YCu2/Ga2AsSb(001) by DFT (r2SCAN) -> interface energy -0.68 J/m²
tetragonal InGaP2(112) [zincblende (110)]/tetragonal ZnGeAs2(110) heterostructure, fit 2 by r2SCAN+rVV10 with HSE06 band edges (remark: not checked against measurements) -> valence offset (film less substrate) -0.48 eV, conduction offset (film less substrate) 0.28 eV
TiN on Ge(001) by r2SCAN with HSE06 band edges (remark: this method failed its lab check) -> electron barrier 0.79 eV, hole barrier -0.13 eV [observed: TiN on Ge: Schottky barrier for electrons 0.18 eV (n-type, sputtered, annealed at 350 C, 1 nm Ti-Ge-N interlayer), Schottky barrier for holes 0.5 eV (p-type, sputtered, annealed at 350 C, 1 nm Ti-Ge-N interlayer)]
trigonal NiTe2(0001)/trigonal MgBr2(0001) interface by r2SCAN+rVV10 (remark: this method failed a lab check: work of separation) -> work of separation 0.25 J/m²
monoclinic Pt5Se4(001)/α-CaF2(110) interface by r2SCAN+rVV10 -> shortest distance across 2.59 Å, interface dipole 0.97 eV
rhombohedral LiTaO3(11-20)/cubic CaO(100) interface by r2SCAN+rVV10 -> work of separation 1.06 J/m², shortest distance across 1.85 Å, interface dipole 1.44 eV
I4/mcm TlSe(100) on Fd-3m Ge(111) by r2SCAN+rVV10 -> work of separation 1.15 J/m², shortest distance across 2.36 Å, interface dipole 0.26 eV
NiSi(001) film on Si(001) substrate, Y on the Ni site at the interface, 0.56×10¹⁴ cm⁻² by DFT (r2SCAN) (remark: another sort of site lies lower; an idealized interface; this method failed its lab check) -> shift of the electron barrier (doped less clean) -0.11 eV
Ge/SiGe (Ge content 15.625%) heterojunction, pseudomorphic on Si0.15625Ge0.84375(001) by HSE06 with spin–orbit coupling -> electron barrier from the first layer into the second -0.620 eV, hole barrier from the first layer into the second 0.525 eV, calculated first layer's gap 0.710 eV, calculated second layer's gap 0.615 eV
pyrite-type PdSb2(100)/cubic BP(100) interface by r2SCAN+rVV10 -> shortest distance across 2.24 Å, interface dipole -0.81 eV
NiSi(101)/Si(111) contact with S dopant atoms on interfacial Si sites, 1.95×10¹⁴ cm⁻² by DFT (r2SCAN) (remark: an idealized interface; this method failed its lab check) -> electron barrier 0.24 eV, hole barrier 0.54 eV
TiPt8/β-Ga2O3(100) by r2SCAN with HSE06 band edges (remark: this method failed its lab check) -> electron barrier 0.42 eV, hole barrier 3.77 eV
orthorhombic K2Se3(110) with an orthorhombic TiGe2(111) overlayer by r2SCAN+rVV10 with HSE06 band edges (remark: this method failed a lab check: a barrier's change between two metals on one substrate) -> electron barrier 0.75 eV, hole barrier 0.73 eV
Bi in place of Ge at the interface of NiGe(101) on Ge(111), 1.79×10¹⁴ per cm² by hybrid DFT (HSE06) (remark: an idealized interface; the same calculation in r2SCAN failed its lab check) -> electron barrier 0.52 eV, hole barrier 0.23 eV
AlIr deposited on a-SiO2 by DFT (r2SCAN) (remark: a learned potential made the glass) -> effective work function 4.144 eV, work function of the parted electrode 4.287 eV, unrelaxed work of separation 1.166 J/m²
Hf(0001) coating on Zr-terminated ZrB2(0001) by r2SCAN+rVV10 -> work of separation 3.98 J/m², work of adhesion (at most twice the metal's surface energy) 3.98 J/m², contact angle 33 degrees, spacing 2.78 Å